First-principles data

| Formula | System | Theory | Remark | Thermochemical threshold at 0 K [eV] |
|---|---|---|---|---|
| ion-pair production in the gas phase (e + CHF2CH2 → C2H3F⁺ + F⁻ + e) | parent molecule: 2,2-difluoroethyl radical | r2SCAN-D4//ωB97X-D3(BJ) | not checked against measurements | 9.22 |
| electron-induced dipolar dissociation of gaseous B(GeH3)Cl2 into BCl2⁺ and GeH3⁻ | - | PBE0-D3(BJ)//ωB97X-D3(BJ) | not checked against measurements | 9.24 |
| F⁺ fragment ion production via e⁻ + SnF2Br2 → SnFBr2 + F⁺ + 2e⁻ in the gas phase | - | r2SCAN-D4//ωB97X-D3(BJ) | not checked against measurements | 22.01 |
| gas-phase dissociative electron attachment e⁻ + Ge(OH)(dmamp) → Ge(OH)⁻ + dmamp | dmamp: 1-dimethylamino-2-methyl-2-propoxo | B2GP-PLYP-D3(BJ)//ωB97X-D3(BJ) | not checked against measurements | 4.17 |
| the gas-phase dissociative ionization e⁻ + SiHI → SiI⁺ + H + 2 e⁻ | - | B2GP-PLYP-D3(BJ)//ωB97X-D3(BJ) | not checked against measurements | 10.10 |
| electron-induced dipolar dissociation of gaseous WF(NH2) into WF⁺ and NH2⁻ | - | r2SCAN-D4//ωB97X-D3(BJ) | not checked against measurements; a ground state's spin is unsure | 11.57 |
| gas-phase ion-pair formation e⁻ + NbO(OMe)2 → Nb(OMe)2⁺ + O⁻ + e⁻ | - | CCSD(T)//ωB97X-D3(BJ) | not checked against measurements; some of this molecule's thresholds have a large triples correction | 12.71 |
| gas-phase ion-pair formation e⁻ + GeMe3(vinyl) → GeMe3⁺ + C2H3⁻ + e⁻ | - | B2GP-PLYP-D3(BJ)//ωB97X-D3(BJ) | not checked against measurements | 9.45 |
| H⁺ fragment ion production via e⁻ + FSO3H → OSFO2 + H⁺ + 2e⁻ in the gas phase | parent molecule: fluorosulfonic acid | ωB97M-V//ωB97X-D3(BJ) | not checked against measurements | 18.15 |
| ion-pair production in the gas phase (e + RuI(CO)2 → Ru(CO)2⁺ + I⁻ + e) | - | CCSD(T)//ωB97X-D3(BJ) | not checked against measurements | 7.38 |
| the gas-phase ion-pair formation e⁻ + RhOF → RhO⁺ + F⁻ + e⁻ | - | r2SCAN-D4//ωB97X-D3(BJ) | not checked against measurements | 9.70 |
| O⁺ fragment ion production via e⁻ + CoOI → CoI + O⁺ + 2e⁻ in the gas phase | - | CCSD(T)//ωB97X-D3(BJ) | not checked against measurements | 17.91 |
| the gas-phase dissociative electron attachment e⁻ + n-Si4H10 → SiH3SiH2SiH2 + SiH3⁻ | parent molecule: tetrasilane | B2GP-PLYP-D3(BJ)//ωB97X-D3(BJ) | not checked against measurements | 1.89 |
| gas-phase dissociative electron attachment e⁻ + MoCp2(OH) → MoCp(OH) + Cp⁻ | - | B2GP-PLYP-D3(BJ)//ωB97X-D3(BJ) | not checked against measurements | 1.57 |
| gas-phase dissociative ionization e⁻ + MoO(Me-amd)2 → Mo(Me-amd)2⁺ + O + 2 e⁻ | Me-amd: N,N'-dimethylacetamidinato | r2SCAN-D4//ωB97X-D3(BJ) | not checked against measurements | 12.39 |
| gas-phase ion-pair formation e⁻ + Ni(CO)2(NCMe) → Ni(CO)(NCMe)⁻ + CO⁺ + e⁻ | NCMe: acetonitrile | B2GP-PLYP-D3(BJ)//ωB97X-D3(BJ) | not checked against measurements; the double hybrid and the other functionals disagree; spin-contaminated | 17.35 |
| gas-phase dissociative ionization e⁻ + BMe(OEt) → BMe + OEt⁺ (rearranged) + 2 e⁻ | - | r2SCAN-D4//ωB97X-D3(BJ) | not checked against measurements | 11.29 |
| gas-phase dipolar dissociation e⁻ + SiCl2(CO) → SiCl2⁻ + CO⁺ + e⁻ | - | B2GP-PLYP-D3(BJ)//ωB97X-D3(BJ) | not checked against measurements | 12.93 |
| the gas-phase dissociative electron attachment e⁻ + IrO2I → IrO2 + I⁻ | - | ωB97M-V//ωB97X-D3(BJ) | not checked against measurements | -0.58 |
| the gas-phase dissociative ionization e⁻ + TaO(OH) → Ta(OH) + O⁺ + 2 e⁻ | - | B2GP-PLYP-D3(BJ)//ωB97X-D3(BJ) | not checked against measurements; spin-contaminated | 21.97 |
| gas-phase electron-impact dissociative ionization e + CHClBr2 → CHBr2⁺ + Cl + 2e | - | PBE0-D3(BJ)//ωB97X-D3(BJ) | - | 11.23 |
| gas-phase dissociative electron attachment e⁻ + HfCl4(NHMe2) → HfCl4⁻ + HNMe2 | - | r2SCAN-D4//ωB97X-D3(BJ) | not checked against measurements | -0.05 |
| the gas-phase dissociative ionization e⁻ + Al(SiH3)Cl → Al(SiH3)⁺ + Cl + 2 e⁻ | - | ωB97M-V//ωB97X-D3(BJ) | not checked against measurements | 11.04 |
| gas-phase dissociative ionization e⁻ + InH(NEt2) → In(NEt2) + H⁺ + 2 e⁻ | - | r2SCAN-D4//ωB97X-D3(BJ) | not checked against measurements | 14.74 |